First-principles data

tetragonal MnPt4Pd3 (space group I4/mmm), V(Mn)^{×}, cell size N_atoms = 32 | r2SCAN | average outward relaxation of the first-neighbor shell around the defect -0.034 Å | max. displacement of host atoms 0.071 Å
trigonal HfSnSe2Te2 (space group P-3m1), Sn(Hf)^{×}, cell size N_atoms = 24 | r2SCAN+D3(BJ) | average outward relaxation of the first-neighbor shell around the defect 0.063 Å | max. displacement of host atoms 0.066 Å
tetragonal MgPd5Ga2 (space group I4/mmm), Mg(Ga)^{×}, cell size N_atoms = 32 | r2SCAN | average outward relaxation of the first-neighbor shell around the defect 0.032 Å | max. displacement of host atoms 0.071 Å
Zn5S2SeTe2 (space group Cm), neutral S vacancy (site 1 of 2), 30-atom cell | HSE06 | average outward relaxation of the first-neighbor shell around the defect -0.053 Å | max. displacement of host atoms 1.014 Å
tetragonal Rb2NiF5 (space group P4/mmm), V(Rb)^{×}, cell size N_atoms = 32 | r2SCAN | average outward relaxation of the first-neighbor shell around the defect 0.076 Å | max. displacement of host atoms 0.180 Å
monoclinic Pb4S3Se (space group P2/m), Se(S)^{×} (site 2 of 3), cell size N_atoms = 32 | r2SCAN+rVV10 | average outward relaxation of the first-neighbor shell around the defect 0.052 Å | max. displacement of host atoms 0.060 Å
cubic YbCu4Cd (space group F-43m), Cd(Yb)^{×}, cell size N_atoms = 24 | r2SCAN | average outward relaxation of the first-neighbor shell around the defect -0.032 Å | max. displacement of host atoms 0.051 Å
monoclinic Ti6C5O (space group C2/m), V(Ti)^{×} (site 1 of 2), cell size N_atoms = 36 | r2SCAN | average outward relaxation of the first-neighbor shell around the defect 0.079 Å | max. displacement of host atoms 0.104 Å
hexagonal CaMo6Te6 (space group P-6), Ca(Mo)^{×} (site 1 of 2), cell size N_atoms = 26 | r2SCAN | average outward relaxation of the first-neighbor shell around the defect 0.064 Å | max. displacement of host atoms 0.363 Å
cubic Cs4Cl3Br (space group Pm-3m), Br(Cl)^{×}, cell size N_atoms = 32 | r2SCAN | average outward relaxation of the first-neighbor shell around the defect 0.070 Å | max. displacement of host atoms 0.071 Å
CaScSb (space group P4/nmm), neutral Sc-on-Ca antisite, 24-atom cell | r2SCAN | average outward relaxation of the first-neighbor shell around the defect -0.049 Å | max. displacement of host atoms 0.091 Å
monoclinic Hf3Zr4TiN8 (space group Cm), V(N)^{×} (site 8 of 8), cell size N_atoms = 48 | r2SCAN | average outward relaxation of the first-neighbor shell around the defect 0.034 Å | max. displacement of host atoms 0.044 Å
Ta3W2Mo (space group Cmmm), neutral Mo-on-Ta antisite (next to 2 Mo and 6 W), 36-atom cell | r2SCAN | average outward relaxation of the first-neighbor shell around the defect -0.026 Å | max. displacement of host atoms 0.031 Å
tetragonal Hf4CuZn3 (space group P4/mmm), V(Zn)^{×} (site 1 of 2), cell size N_atoms = 32 | r2SCAN | average outward relaxation of the first-neighbor shell around the defect -0.077 Å | max. displacement of host atoms 0.085 Å
tetragonal Y3TaPt12 (space group P4/mmm), V(Y)^{×} (site 1 of 2), cell size N_atoms = 32 | r2SCAN | average outward relaxation of the first-neighbor shell around the defect -0.094 Å | max. displacement of host atoms 0.161 Å
tetragonal CaCuBN (space group P4/nmm), V(B)^{×}, cell size N_atoms = 32 | r2SCAN | average outward relaxation of the first-neighbor shell around the defect 0.096 Å | max. displacement of host atoms 0.102 Å
Au2Ga2Sb (space group P63/mmc), neutral Sb-on-Au antisite, 30-atom cell | r2SCAN | average outward relaxation of the first-neighbor shell around the defect 0.177 Å | max. displacement of host atoms 0.404 Å
MgPb7Se8 (space group P-1), neutral Pb-on-Se antisite (site 3 of 4), 32-atom cell | r2SCAN | average outward relaxation of the first-neighbor shell around the defect 0.115 Å | max. displacement of host atoms 0.292 Å
rhombohedral Nb7Rh (space group R-3m), V(Nb)^{×} (site 2 of 3), cell size N_atoms = 32 | r2SCAN | average outward relaxation of the first-neighbor shell around the defect -0.078 Å | max. displacement of host atoms 0.146 Å
hexagonal Ca2Cu3Ge (space group P6_3/mmc), V(Ge)^{×}, cell size N_atoms = 36 | r2SCAN | average outward relaxation of the first-neighbor shell around the defect 0.017 Å | max. displacement of host atoms 0.115 Å
orthorhombic Ga5AlAs4Sb2 (space group Pmm2), V(As)^{×} (site 2 of 4), cell size N_atoms = 24 | r2SCAN | average outward relaxation of the first-neighbor shell around the defect -0.153 Å | max. displacement of host atoms 1.033 Å
orthorhombic Sc5Co2Ag (space group Fmmm), Sc(Co)^{×}, cell size N_atoms = 32 | r2SCAN | average outward relaxation of the first-neighbor shell around the defect 0.191 Å | max. displacement of host atoms 0.330 Å
orthorhombic Y4AlS3 (space group Cmmm), V(Y)^{×} (next to 2 Al and 4 S), cell size N_atoms = 32 | r2SCAN | average outward relaxation of the first-neighbor shell around the defect -0.132 Å | max. displacement of host atoms 0.578 Å
monoclinic Al6P3As2Sb (space group Cm), As(P)^{×} (site 1 of 3), cell size N_atoms = 36 | r2SCAN | average outward relaxation of the first-neighbor shell around the defect 0.059 Å | max. displacement of host atoms 0.062 Å